DFT results

Compound	Symmetry	Case	Method	Remark	Result
zinc-blende gallium phosphide	No. 216	H in an interstitial position paired with a missing Ga atom, charge 0, spin 1, about C3v symmetry, nucleus: P with 3 Ga at 2.34 to 2.36 Å, with the most spin, mean of 3 alike	HSE06	-	Voronoi atomic spin population ρ 0.441 electrons; l = 0 projected spin population in the atom's PAW sphere 0.024 electrons; site-projected net spin of p character (PAW sphere) 0.242 electrons
breaking of the Hf-O bond in a cluster model of HfO2, HfF3-OHf(OH)3, by aqueous H2O2 along a pathway that preserves the latter's O-O bond	-	pathway with the entering group first bound to the metal, at 1 M etchant with 3 more explicit waters	ωB97M-V/SMD//B3LYP-D4	this method missed its lab check; in ωB97M-V/SMD it lies below a neighboring minimum, so is no barrier from that side; includes the metal's uptake of water; the metal may hold too few waters; forms with a further bridge, which can be much lower, were left out	ΔG(TS3, H transfer) vs. separated reactants at 25 °C -138.4 kJ/mol
cubic RhAl (rhodium aluminide)	No. 221	Na substituting for Rh	RPBE on r2SCAN geometries	not checked against measurements	solution energy of Na relative to bulk Na and bulk Rh 3.76 eV
a Ge vacancy near the interface of HfO2 on Ge(001)	-	7.5 Å into the Ge from interface 1, the upper (001) face of Ge against HfO2, at a site bonded to 4 Ge, Fermi level at the VBM of Ge, against Ge	HSE06	one site in one model; not checked against measurements	formation energy (q = -3) 4.10 eV
amorphous In-Ga mixed oxide with a molar In-to-Ga ratio of 1:2	-	13 O atoms (those within 4 Å of the defect) at an O vacancy (charge +2; the missing O was bonded to 1 In and 2 Ga; nearest metals Ga at 2.0 Å, Ga at 2.1 Å, In at 2.2 Å, Ga at 3.3 Å and Ga at 3.5 Å)	r2SCAN	not checked against measurements; a learned potential made the glass; without the cell's charged background, about 0.2 eV higher per unit of positive charge	mean O 1s ΔBE (initial state, same atoms, defective minus defect-free) 0.47 eV
crystalline GaAlAs2 (P-4m2) with 6.8×10²⁰ cm⁻³ of C impurities at 3.12% As-site occupancy	-	chemically ordered alloy, periodic neutral impurities, r2SCAN lattice of the undoped host, spin-orbit coupling neglected	TASK on r2SCAN geometries	the same calculation in HSE06 missed its lab check	optical effective mass m*_opt (undoped host, rigid bands, same hole concentration) 0.479 m_0; unscreened plasma frequency ħω_p (rigid-band model of the undoped host, same hole density) 1.40 eV
amorphous Ga-Zn mixed oxide with a molar Ga-to-Zn ratio of 1:2	-	Zn atom (bonded to 4 O; 2.56 Å from the defect) at interstitial H (charge -1; as a hydroxyl; nearest metals Zn at 2.4 Å, Zn at 2.6 Å, Zn at 2.6 Å, Zn at 2.6 Å and Zn at 2.7 Å)	LAK on r2SCAN geometries	such values missed their lab check; a learned potential made the glass; metals trap two of the electrons, and in HSE06 such forms are almost never as stable as charge +1; includes a lasting rearrangement of the glass; the sign means little, as η is near 1	⁶⁷Zn C_Q -25.1 MHz
hydrolysis of the Si–N bond in the silicon nitride cluster model SiF3-N(SiH3)2 by water in aqueous solution	-	neat H₂O, associative path, 6 added explicit H₂O	PBE0-D3(BJ)/SMD//B3LYP-D4	this method missed its lab check; the vibrations don't confirm a saddle	free energy of the Si–O bond-forming transition state TS1 relative to the isolated reactants at 25 °C 38.6 kJ/mol